First-principles data

- O vacancy near the amorphous SiO2/amorphous InGaZnO4 interface (model 2), distance to interface 2 = 0.5 Å, in a-SiO2, nearest neighbors 1 × Si, 2 × Zn: HSE06 (remark: one site in one model; a metastable level; includes a wider rearrangement of the stack; this method missed its lab check) +1/0 CTL referenced to the VBM of amorphous InGaZnO4 2.09 eV, depth of the (+1/0) defect level below the conduction band edge of amorphous InGaZnO4 0.53 eV, +1/0 CTL referenced to the VBM of amorphous SiO2 2.85 eV, depth of the (+1/0) defect level below the conduction band edge of amorphous SiO2 4.63 eV
- an O vacancy with added H and F near the interface of amorphous Al2O3 on amorphous InGaZnO4, 0.7 Å into the amorphous InGaZnO4 from interface 2: HISS (remark: one site in one model; one charge is only metastable; the glass itself may hold the carrier; an unsure charge correction; the same calculation in HSE06 missed its lab check) +2/0 CTL referenced to the VBM of amorphous InGaZnO4 4.12 eV